monoclinic HfO2 (space group #14), complex of an yttrium substitutional on hafnium and a lithium interstitial defect, charge -1, spin 1/2, about C1 symmetry, nucleus: Hf with 7 O at 2.08 to 2.26 Å, 3.21 Å from the atom with the most spin by r2SCAN on HSE06 geometries (remark: hardly checked against measurements for such a metal; this charge is never the stable one; the orbital term is left out, and may be large; the isotropic part lacks core polarization) -> isotropic component of the ¹⁷⁷Hf hyperfine tensor -21.6 MHz, dipolar ¹⁷⁷Hf hyperfine coupling constant T (A∥ = a_iso + 2T) 4.94 MHz